With GGA-PBEsol, we obtain for Ga1 Na1 S2 (space group I-42d) (remark: without LO-TO splitting) a top optical phonon of 370 cm-1.